DFT results

When tetragonal Ta3Pd2 (001) (#139) is calculated with r2SCAN meta-GGA, the work function is 4.4 eV. When monoclinic Pr2C2I (100) (#15) is calculated with r2SCAN+rVV10, the work function is 3.9 eV.